| crystal | symmetry | system | theory | remark | result |
|---|---|---|---|---|---|
| selenium disulfide | #5 | - | r²SCAN+rVV10 | - | shear modulus (Hill average) 8.97 GPa; Young's modulus (Hill average) 23.05 GPa; Poisson's ratio (Hill average) 0.285 |
| InAlSb2(11-20) | #156 | 6.7 Å thick film | DFT-PBEsol | - | theoretical band gap 0.46 eV |
| TaNbC2 | #166 | vanadium-on-Ta substitution, 1 out of 7 | SevenNet-l3i5 (machine-learned potential) | - | substitution energy 0.52 eV |
| tistarite (titanium(III) oxide) | - | (0001) surface plane, 9.3 Å thick film | DFT-PBEsol | - | surface energy 1.84 J/m² |
| hexagonal Na3Sb | P63/mmc | (0001) surface, 4.8 Å film | DFT-PBEsol | doubtful: it includes the strain energy of another functional's geometry | surface energy 0.30 J/m² |
| TiTaSi2(100) | #71 | 3.5 Å thick film | DFT-PBE | doubtful: it includes the strain energy of another functional's geometry | surface energy 2.01 J/m² |
| Na2AgIn3S6 | #12 | - | DFT-r2SCAN | - | volume 20.6 Å³ per atom |
| manganese bismuth(11-20) | #194 | 8.4 Å thick film | PET-OMat-S (machine-learned potential) | - | surface energy 0.73 J/m² |
| Ca2Be4As3P | #8 | - | DFT-PBE | doubtful | static permittivity 16.1 |
| B2 PdCu | Pm-3m | (110) surface, 14.7 Å film | DFT (LDA) | doubtful: it includes the strain energy of another functional's geometry | surface energy 1.92 J/m² |
| HfTaS3Se | P3m1 | Y substituting for Hf, 1 in 4 | r²SCAN+rVV10 | - | substitution energy 0.28 eV |
| BaCdPbO4 | #107 | - | MS2 | doubtful: it includes the strain energy of another functional's geometry | energy of mixing from Ba2PbO4 and Cd2PbO4 in the I4/mmm structure 35.75 meV/atom |